Computed values

amorphous MoO3 with an OH density of 4.1 nm⁻², as a model of native Mo oxide, reaction MoCl5 → MoCl4* + Cl* at a full inhibitor layer of acetic acid (bound by AcOH + OH* → C2H3O2* + H2O; 4.1 per nm²), less one molecule per cell,, 1.46 nm² supercell
functional: r2SCAN+rVV10
remark: not checked against measurements; a structure isn't fully relaxed; from a constrained structure, not a true saddle; may be too low, as electrons probably enter the slab's coarsely sampled conduction band; one patch of a glass that a learned potential made; the reference layer relaxed to a lower form
apparent barrier (transition state vs. separated reactants): -0.72 eV
E_TS(inhibited) − E_TS(uninhibited), each at its best site: 0.06 eV

amorphous HfO2 film surface with an areal OH density of 6.7/nm², reaction O-H* + MoCp2H2 → O-MoH(C5H5)2* + H2 (MoCp2H2 = bis(cyclopentadienyl)dihydridomolybdenum), 1.19 nm² supercell
functional: r2SCAN+rVV10
remark: one patch of a glass that a learned potential made
product-state length of the newly formed Mo–O bond: 2.15 angstrom

amorphous Al2O3 film surface with an areal OH density of 7.2/nm², reaction O-H* + GaCl3 → O-GaCl2* + HCl, 1.11 nm² supercell, gas pressure 10 Pa
functional: transition-state theory on HSE06-D3(BJ)//r2SCAN+rVV10
remark: r2SCAN+rVV10 missed its lab check on sticking probabilities; one patch of a glass that a learned potential made; other bonds change too; the saddle covers only part of the step; the slab has a lower form
log10(k_rev/s⁻¹) at 250 °C: 9.5

amorphous SiO2 film surface with an areal OH density of 4.1/nm², reaction O-[C3H9Si]* + GaMe3 → O-GaMe2* + [C3H9Si]Me (GaMe3 = trimethylgallium) at a full inhibitor layer of (dimethylamino)trimethylsilane (bound by SiMe3(NMe2) + H* → SiC3H9* + C2H7N; 2.8 per nm²), 1.45 nm² supercell, gas pressure 10 Pa
functional: transition-state theory on optB88-vdW//r2SCAN+rVV10
remark: not checked against measurements; one patch of a glass that a learned potential made; the slab has a lower form; with estimated vibrations
log10 of the rate constant from the adsorbed state in s⁻¹ at 250 °C: -12.6

TiN(100) (clean surface), reaction Ru(tmm)(CO)3 → Ru(tmm)(CO)2* + CO* (Ru(tmm)(CO)3 = tricarbonyl(trimethylenemethane)ruthenium) at a full inhibitor layer of butanoic acid (bound by nPrCOOH → C4H7O2* + ½ H2; 5.6 per nm²), 1.78 nm² supercell, gas pressure 10 Pa
functional: transition-state theory on r2SCAN+rVV10
remark: not checked against measurements; from a constrained structure, not a true saddle; its electronic state is in doubt; the final products' energy is unknown; with estimated vibrations
log10 of the site-normalised net rate (s⁻¹) at 150 °C, parallel reactions not considered: -52.8
log10 of the site-normalised net rate (s⁻¹) at 250 °C, parallel reactions not considered: -43.2
log10 of the site-normalised net rate (s⁻¹) at 350 °C, parallel reactions not considered: -36.6

bare Cu(111) slab, tricarbonyl(trimethylenemethane)ruthenium adsorbed on a full inhibitor layer of 2,2,6,6-tetramethyl-3,5-heptanedione (enol) (bound by Hthd → C11H19O2* + ½ H2; 1.3 per nm²), less one molecule per cell,, 1.48 nm² supercell, gas pressure 10 Pa
functional: transition-state theory on rev-vdW-DF2//r2SCAN+rVV10
remark: not checked against measurements; the inhibitors move aside, over an unknown barrier; with estimated vibrations
log10(equilibrium coverage) of the molecularly adsorbed species at 250 °C, as a fraction of sites and with reactions neglected: -7.3

2×1 reconstruction of the Si0.5Ge0.5 (100) surface terminated with one hydrogen per dimerized atom, reaction Si-H* + MoOCl4 → Si-Cl* + MoHOCl3, 1.22 nm² supercell
functional: optB88-vdW//r2SCAN+rVV10
remark: r2SCAN+rVV10 missed its lab check on barriers; a higher saddle may lie on the way; a lower path may exist; one random arrangement of the alloy
apparent barrier (transition state vs. separated reactants): -0.09 eV

hydroxylated wurtzite ZnO(0001), with 5.6 bridging OH per nm², reaction Ru(dmbd)(CO)3 → RuC9H10O3* (in which the surface's O-H bond parts; Ru(dmbd)(CO)3 = tricarbonyl(2,3-dimethylbutadiene)ruthenium), 1.08 nm² cell, gas at 10 Pa
functional: transition-state theory on r2SCAN+rVV10
remark: this method missed its lab check on sticking probabilities; a lower, reacted state exists; the polar slab has an unscreened field
Arrhenius activation energy referenced to the adsorbed state at 250 °C: 0.54 eV
log10 A (s⁻¹), reaction from the adsorbed state, 250 °C: 11.8
log10 of the rate constant from the adsorbed state in s⁻¹ at 250 °C: 6.6
log10(k_rev/s⁻¹) at 250 °C: 4.2
log10(forward TOF / s⁻¹) at 250 °C, without the back reaction: 0.0

bare Ru(0001) slab, reaction Ir(acac)3 → Ir(acac)2* + acac* (Ir(acac)3 = tris(acetylacetonato)iridium), 1.57 nm² supercell
functional: RPBE//r2SCAN+rVV10
remark: not checked against measurements
E(adsorbed products) − E(separated reactants), with the surface annealed: 0.83 eV

wurtzite CoO(0001) with 5.7 bridging OH per nm² (a model of cobalt's native oxide), HfCl4 adsorbed on a full inhibitor layer of (dimethylamino)trimethylsilane (bound by SiMe3(NMe2) + H* → SiC3H9* + C2H7N; 2.8 per nm²), less one molecule per cell,, 1.40 nm² cell, gas at 10 Pa
functional: transition-state theory on r2SCAN+rVV10
remark: not checked against measurements; with estimated vibrations
log10(equilibrium coverage) of the molecularly adsorbed species at 250 °C, as a fraction of sites and with reactions neglected: 0.0

bare W(110) slab, reaction Hf(NEtMe)4 → Hf(NEtMe)3* + NEtMe* (Hf(NEtMe)4 = tetrakis(ethylmethylamido)hafnium) at a full inhibitor layer of butanethiol (bound by BuSH → C4H9S* + ½ H2; 6.1 per nm²), less one molecule per cell,, 1.48 nm² supercell, gas pressure 10 Pa
functional: transition-state theory on rev-vdW-DF2//r2SCAN+rVV10
remark: not checked against measurements; from a constrained structure, not a true saddle; the final products' energy is unknown; the reference layer relaxed to a lower form; with estimated vibrations
log10 of the site-normalised net rate (s⁻¹) at 150 °C, parallel reactions not considered: -88.5
log10 of the site-normalised net rate (s⁻¹) at 250 °C, parallel reactions not considered: -73.0
log10 of the site-normalised net rate (s⁻¹) at 350 °C, parallel reactions not considered: -62.4

amorphous WO3 with 4.1 OH per nm² (a model of tungsten's native oxide), carrying the product of O-H* + Ru(acac)2(CO)2 → O-Ru(acac)(CO)2* + Hacac, reaction Ru(acac)(CO)2* + H2 → RuH(CO)2* + Hacac, 1.46 nm² cell, gas at 10 Pa
functional: transition-state theory on ωB97M-V//r2SCAN+rVV10
remark: not checked against measurements; a lower path may exist; one patch of a glass that a learned potential made; the precursor's own reaction is doubtful
Arrhenius activation energy referenced to the adsorbed state at 250 °C: 1.35 eV
log10 of the rate constant from the adsorbed state in s⁻¹ at 250 °C: -2.4
log10(k_rev/s⁻¹) at 250 °C: 0.6
log10 of the reaction probability per surface collision at 250 °C: -15.8

amorphous Si3N4 with 4.3 NH2 and 4.3 NH per nm², reaction C4H11O3Si* + H2 → Si(nBu)(OH)3 + H* at a full inhibitor layer of butyltrihydroxysilane (bound by Si(nBu)(OH)3 + NH2* → SiC4H11O3* + NH3; 3.4 per nm²), 1.16 nm² cell, gas at 10 Pa
functional: transition-state theory on r2SCAN+rVV10
remark: this method missed its lab check on layers' densities and losses; its edge-sharing tetrahedra may be unusually reactive; one patch of a glass that a learned potential made; the slab has a lower form
log10 of the site-normalised net rate (s⁻¹) at 150 °C, parallel reactions not considered: -31.7
log10 of the site-normalised net rate (s⁻¹) at 250 °C, parallel reactions not considered: -25.2
log10 of the site-normalised net rate (s⁻¹) at 350 °C, parallel reactions not considered: -20.8
log10 of the site-normalised net rate (s⁻¹) at 450 °C, parallel reactions not considered: -17.6

silicon (100)-(2×1) surface in which every dimer carries one OH group and one hydrogen atom (OH always on the same side of the row), reaction O-[C3H9Si]* + MoO2Cl2 → O-MoOCl2(O[C3H9Si])* at a full inhibitor layer of (dimethylamino)trimethylsilane (bound by SiMe3(NMe2) + H* → SiC3H9* + C2H7N; 3.4 per nm²), 1.18 nm² supercell
functional: r2SCAN+rVV10
remark: not checked against measurements; an electron may have moved between the precursor and the surface
apparent barrier (transition state vs. separated reactants): 2.01 eV
energy barrier with respect to the adsorbed state: 2.35 eV

disordered RuO2 layer on Ru(0001), with 3.8 OH per nm² (a model of ruthenium's native oxide), carrying the product of O-H* + Mo(NMe2)4 → O-Mo(NMe2)3* + HNMe2, H2 adsorbed, 1.57 nm² supercell
functional: r2SCAN+rVV10
remark: one patch of a glass that a learned potential made; the precursor's own reaction is doubtful
change in the cell's dipole moment on adsorption (positive if its positive end points outward): -0.04 e Å
adsorbate-induced work function shift: 0.05 eV
ZPVE contribution to the adsorption energy: 0.05 eV
entropy of adsorption in the harmonic approximation at 250 °C and 1 bar: -67 J/(mol K)

bare c-TaN(100) (distorted), reaction [C2H6N]* + HfCl4 → Cl* + [C2H6N]HfCl3 at a full inhibitor layer of bis(dimethylamino)dimethylsilane (bound by SiMe2(NMe2)2 → SiC4H12N* + C2H6N*; 1.3 per nm²), 1.54 nm² supercell, gas pressure 10 Pa
functional: transition-state theory on rev-vdW-DF2//r2SCAN+rVV10
remark: not checked against measurements; from a constrained structure, not a true saddle; its electronic state is in doubt; the ideal slab's distortion is peculiar to this cell; the true top may be higher; with estimated vibrations
Arrhenius activation energy referenced to the adsorbed state at 250 °C: 1.18 eV
log10 of the rate constant from the adsorbed state in s⁻¹ at 250 °C: 1.8
log10 of the reaction probability per surface collision at 250 °C: -5.6